Within GW (G0W0 from PBE), Al5InP2As4 (space group P3m1) is found to have a calculated band gap of 1.38 eV.